Simulation summary

Task: estimate the r²SCAN+rVV10 result for a 6-atom Cu cluster on Si(100)-(2×1), with one NH2 and one H on each dimer, and every NH2 on the same side of the row (lowest form found, unreacted with the surface) (remark: this method missed its lab check; an atom lies within the surface; may include a change of the surface itself; includes the cost of raising sunken adatoms to the surface; a larger cell may hold a lower, longer shape; rests on an intact structure that is metastable against reacting with the surface).
Answer: ΔE for detaching one adatom to infinite separation on the surface 0.84 eV